crystal; theory; remark; thermochemical threshold energy at 0 K [eV]
the gas-phase dissociative ionization e⁻ + SiMeI3 → SiMeI2⁺ + I + 2 e⁻; B2GP-PLYP-D3(BJ)//ωB97X-D3(BJ); not checked against measurements; 9.94